Compound	Space group	Theory	Magnetic moment [μB per atom]
FeNiPd7	#42	rVV10	0.70